Formula, Symmetry, System, Method, VBM depth below vacuum [eV]
ordered AlP0.6As0.4, "R3m, no. 160", "(11-20) surface, 3.9 Å thin film", HSEsol, 6.38